Simulation summary

## delafossite ScCuO2 (R-3m), 6 GPa
PBEsol results
density of states within about 0.2 eV of the Fermi level: 1.023 states/eV per atom

## GaSb (Cmcm)
PBEsol results
density of states within about 0.2 eV of the Fermi level: 0.350 states/eV per atom
mean Fermi velocity: 10.15 10⁵ m/s
energy relative to the P4/mmm structure: -115.3 meV/atom

## RuFeCr2N (P4/mmm), +2% (110) biaxial strain, out-of-plane dimension fixed
r²SCAN+rVV10 results
density of states within about 0.2 eV of the Fermi level: 1.180 states/eV per atom

## V2Ti3CN4 (R3m), [0001]–[1-100] shear strain: +1.8%
PBE results
density of states within about 0.2 eV of the Fermi level: 0.484 states/eV per atom

## Li6CO (P-6m2)
r2SCAN results
density of states within about 0.2 eV of the Fermi level: 0.080 states/eV per atom

## NiSi (Pmmn)
WC results
density of states within about 0.2 eV of the Fermi level: 0.274 states/eV per atom
mean Fermi velocity: 5.873 10⁵ m/s

## ordered PdGe0.5Si0.5 (P2_1)
PBEsol results
density of states within about 0.2 eV of the Fermi level: 0.299 states/eV per atom

## zinc-blende MnN (F-43m)
AM05 results
remark: doubtful
density of states within about 0.2 eV of the Fermi level: 0.591 states/eV per atom

## ThSbTe (P4/nmm)
r2SCAN results
density of states within about 0.2 eV of the Fermi level: 0.441 states/eV per atom

## ordered Hf0.5Zr0.5Al3 (I4mm)
PBEsol results
density of states within about 0.2 eV of the Fermi level: 0.282 states/eV per atom

## Ag4CaPSb (R3m)
PBEsol results
density of states within about 0.2 eV of the Fermi level: 0.156 states/eV per atom

## AuInO (Cmme)
PBE results
density of states within about 0.2 eV of the Fermi level: 0.068 states/eV per atom

## hexagonal close-packed Ag
PBE results
density of states within about 0.2 eV of the Fermi level: 0.285 states/eV per atom
Drude plasma energy (mean over directions): 9.002 eV
Drude plasma energy (in the basal plane): 9.022 eV
Drude plasma energy (along c): 8.963 eV
resistivity times mean free path, ρλ (mean over directions): 8.621 10⁻¹⁶ Ω m²
resistivity times mean free path, ρλ (in the basal plane): 8.438 10⁻¹⁶ Ω m²
experiment: Ag (Fm-3m): plasma energy = 9.2 eV (optical constants), plasma energy = 9.2 eV (Drude fit with constant interband permittivity), plasma energy = 9.01 eV

## Sn2STe (P4/mmm), on the lattice of Ge2STe
revTPSS results
density of states within about 0.2 eV of the Fermi level: 0.191 states/eV per atom
mean Fermi velocity: 5.683 10⁵ m/s

## Ti (P6/mmm), +3% biaxial strain in the (10-10) plane, other dimensions held
r2SCAN results
density of states within about 0.2 eV of the Fermi level: 0.851 states/eV per atom
energy relative to the unstrained cell: 26.44 meV/atom
mean in-plane stress, positive in tension: 7.736 GPa

## MnP-type PtGe (Pnma), -2% uniaxial strain along [010]
PBE results
density of states within about 0.2 eV of the Fermi level: 0.254 states/eV per atom
energy relative to the unstrained cell: 2.369 meV/atom
uniaxial stress, positive in tension: -2.150 GPa